Within GGA-PBE, the neutral S vacancy in a sheet of GeSSe (36-atom cell, from the pure elements) (remark: doubtful) is found to have a formation energy of 0.31 eV.
Within r²SCAN, NaCuSe [P4/nmm] is found to have a calculated Eg of 0.61 eV.
CoMnP2 [Pmn21] was studied in PET-OMat-S (machine-learned potential) (remark: without LO-TO splitting), where its maximum zone-center phonon frequency (no LO-TO splitting) equals 426 cm⁻¹.
Te at the I position in MoPI [P63mc] (1 in 8) was studied in PET-OMat-S (machine-learned potential) (remark: doubtful: it includes the strain energy of another functional's geometry), where its substitution energy E_sub equals -0.51 eV.
In substituting for Sn (site 1 of 4) in Sn4Ge2SeTe5 [P3m1] (1 in 12) was studied in rev-vdW-DF2 (remark: doubtful), where its total spin magnetic moment of the cell equals 0.334 μ_B and its max. atomic spin moment ms equals 0.052 μ_B.
Si2CGe(11-20) surface [R3m] (3.6 Å film) was studied in GGA-PBE, where its electron affinity χ equals 4.13 eV.
Within GGA-PBE, titanium dioxide(001) surface [Pnma] (18.1 Å film) is found to have a mean distance to the closest neighbouring atom of 1.852 Å, a slab thickness between the outermost nuclei of 16.83 Å and a minimum interatomic distance of 1.793 Å.
Within GGA-PBE, La substituting for Ca in CaIn2 [P63/mmc] (1 in 12) is found to have a substitution energy E_sub of -0.15 eV.
Within PBE+D3(BJ), C at the P position in ordered In0.5Ga0.5P0.5As0.5 [Pmm2] (1 in 8) is found to have a calculated energy gap between occupied and unoccupied states of 0.000 eV.
Within DFT-LDA, a sheet of hafnium oxide [P-3m1] (3 layers) is found to have a calculated direct gap Eg,dir of 4.969 eV. Experimentally, bulk HfO2 (phase not stated) has a smallest direct gap of 5.9 eV.
TiTaGeSi3(100) surface [C2] (4.3 Å film) was studied in PET-OMAD-S (machine-learned potential), where its surface formation energy equals 1.74 J m-2.
Within r²SCAN+D3(BJ), ordered Hf0.5Ti0.5SeTe [P3m1] is found to have an a-axis lattice constant of 3.757 Å and a unit cell dimension c of 12.87 Å.
Within r²SCAN, LaAl2GaO6 [R3] is found to have a formation enthalpy of -2.99 eV per atom.
Within r²SCAN, Mg3Cd2Be3S8 [Cmm2] is found to have a calculated Eg of 3.45 eV.
Within r²SCAN, Te at the Se position in pyrite-type palladium diselenide (1 in 16) is found to have a near-Fermi-level density of states (DOS, window half-width ≈ 0.4 eV) of 0.549 states/eV per atom.
MoSn2(0001) surface [P6222] (7.4 Å film) was studied in GGA-PBEsol, where its mean distance to the closest neighbouring atom equals 2.794 Å, its slab thickness between the outermost nuclei equals 5.176 Å and its minimum interatomic distance equals 2.685 Å.
The (100) surface of Na2TeO3 [Pma2] (5.3 Å film) was studied in GGA-PBE, where its calculated direct gap Eg,dir equals 3.020 eV.
Within GGA-PBE, a (11-20) film of AsP (about 9 Å thick) is found to have a valence band maximum below the vacuum level of 4.95 eV.
Within HSE06@PBE, alpha-arsenic telluride(100) surface (20.9 Å film) is found to have a calculated direct gap Eg,dir of 0.954 eV. Experiment gives bulk As2Te3 (monoclinic, C2/m) a band gap of 1.0 eV (0 K).
Within GGA-PBEsol, the (100) surface of α-cristobalite GeO2 [P41212] (7.4 Å film) is found to have an electron affinity χ of 4.90 eV.
Within HSE06@PBE, the (001) facet of niningerite (magnesium sulfide) (15.7 Å film) is found to have a valence band maximum below the vacuum level of 6.17 eV.
C11b tungsten disilicide(110) surface (6.8 Å film) was studied in DFT-LDA, where its near-Fermi-level density of states (DOS, window half-width ≈ 0.2 eV) equals 0.691 states/eV per atom.
A sheet of Sb2Ge3O9 [P63/m] (1 layer) was studied in HSE06@PBE, where its calculated Eg equals 5.60 eV.
Within GGA-PBE, MgZn5O6 [C2] is found to have a volume per atom of 12.5 Å³/atom.
Within WC, B2 cobalt aluminide(110) surface (9.9 Å film) (remark: doubtful: it includes the strain energy of another functional's geometry) is found to have a surface formation energy of 2.35 J m-2.
Within GGA-PBEsol, a (111) film of CaCd3 (about 13 Å thick, with Y for the outermost Ca) is found to have a mean distance to the closest neighbouring atom of 3.125 Å, a vertical distance between the top and bottom atoms of 10.41 Å and a substituent–host nearest-neighbor distance in the film of 3.185 Å.
Within r²SCAN, ordered In0.375Al0.5Ga0.125As [Amm2] is found to have a mh* (harmonic average over directions) of 0.192 m_0.
A sheet of MnBiSbTe4 [R3m] (2 layers) was studied in r²SCAN, where its magnetic moment per atom equals 0.71 Bohr magnetons per atom.
Within r²SCAN, the (010) surface of Ta3CN2 [Imm2] (4.5 Å film) is found to have a near-Fermi-level density of states (DOS, window half-width ≈ 0.2 eV) of 0.893 states/eV per atom.
Within GGA-PBEsol, Se at the N position (site 1 of 4) in ordered Ga0.75Al0.25N [P3m1] (1 in 16) is found to have a substitution energy E_sub of 4.12 eV.
indium antimonide-I(110) surface (9.2 Å film) was studied in GGA-PBEsol, where its electron affinity χ equals 3.87 eV. Experiment gives it an electron affinity of 4.59 eV (single crystal, (110) face, photoelectric threshold minus gap).
Within GGA-PBEsol, the (110) surface of AgInTe2 [I-42d] (9.3 Å film) (remark: doubtful: it includes the strain energy of another functional's geometry) is found to have a surface formation energy of 0.30 J m-2.